{"compound": "Ru2Al3", "space_group": "I4/mmm, #139", "system": "substitutional Ti on the Al site (Ti_Al), most favorable crystallographically distinct site", "method": "optB86b-vdW on r²SCAN geometries", "remark": "not checked against measurements", "dissolution energy of Ti with elemental bulk Ti and Al as reference states [eV]": -0.46}
{"compound": "Ni", "space_group": "Fm-3m", "system": "P migration by the interstitial mechanism, ferromagnetic, under 1 bar of P2, as if the solution stayed dilute and no compound formed", "method": "r²SCAN + harmonic transition-state theory on rescaled RPBE geometries and vibrations", "remark": "not checked against measurements; this functional tends to overestimate metals' moments", "base-10 logarithm of the permeability in atoms per meter per second at 100 °C": -8.5, "base-10 logarithm of the permeability in atoms per meter per second at 400 °C": 3.5, "base-10 logarithm of the permeability in atoms per meter per second at 800 °C": 9.1}
{"compound": "baddeleyite-type hafnium oxide", "system": "H–Zr complex (H_i–Zr_Hf), charge 0, spin 1/2, about C1 symmetry, nucleus: Zr with 7 O at 2.14 to 2.25 Å and 1 H at 2.34 Å, part of the defect and with the most spin", "method": "HSE06", "remark": "hardly checked against measurements for such a metal; this charge is never the stable one; much of the isotropic part may be the PAW potential's error; the isotropic part is numerically unsure by about 3 MHz; the orbital term is left out, and may be large; the isotropic part lacks core polarization", "isotropic component of the ⁹¹Zr hyperfine tensor [MHz]": 83.1}
{"compound": "bare (100) face of Si0.5Ge0.5 reconstructed into a p(2×2) pattern of tilted dimers", "system": "one impact of a neutral 35 eV Ar atom, incidence angle 0° from the normal, aiming point displaced 0.1 Å from the centre of the widest gap between the outermost atoms, closest approach of the incident line 0.51 Å to Ge 2.9 Å down and 1.52 Å to Ge 4.3 Å down from the top, substrate temperature 0 K, depths taken below the uppermost host atom, with negative values above it", "method": "r²SCAN molecular dynamics", "remark": "one trajectory, not a mean", "distance of the incident particle from the nearest target atom 1 fs into the simulation [Å]": 3.89, "distance of the incident particle from the nearest target atom 6 fs into the simulation [Å]": 3.56, "distance of the incident particle from the nearest target atom 11 fs into the simulation [Å]": 3.04, "distance of the incident particle from the nearest target atom 16 fs into the simulation [Å]": 2.60, "distance of the incident particle from the nearest target atom 21.2 fs into the simulation [Å]": 2.26, "distance of the incident particle from the nearest target atom 26.8 fs into the simulation [Å]": 1.90}
{"compound": "HfC", "space_group": "Fm-3m", "system": "Al on C's site", "method": "RPBE on r²SCAN geometries", "remark": "not checked against measurements", "heat of solution of aluminum (references: bulk Al, diamond-phase carbon) [eV]": 4.83}
{"compound": "InAl3P4", "space_group": "P-43m, #215", "system": "substitutional Na on the In site (Na_In), alloy with ordered site occupancies", "method": "DD-RSH-CAM", "emission bandwidth at room temperature for electron capture by a center of charge -1 [eV]": 0.32}
{"compound": "clean TiN(100)", "system": "O atom (in CO; bonded to C) of the adsorbed product of the step W(CO)6 → W(CO)5* + CO*, coverage = 0.86/nm2", "method": "r²SCAN+rVV10", "remark": "the program warned about the relaxation's electronic state; the product may have lower forms", "d(O–C) [Å]": 1.13, "vertical position with respect to the top non-H surface atom prior to adsorption [Å]": 3.2}
{"compound": "W2C", "space_group": "P-31m", "system": "Ca migration by the vacancy mechanism, on W's site, paired with a vacancy of W", "method": "optB86b-vdW on r²SCAN geometries", "remark": "the same calculation in r2SCAN missed its lab check", "activation energy of diffusion at a fixed vacancy concentration [eV]": 2.96}